DFT results

compound; symmetry; theory; formation energy per atom [eV/atom]; experimental value
6R-plumbous iodide; #166; r²SCAN+rVV10; -0.73; PbI2 (trigonal, P-3m1): formation enthalpy -175.5 kJ/mol (298 K)
LiCuAl; #156; DFT (r2SCAN); -0.22; -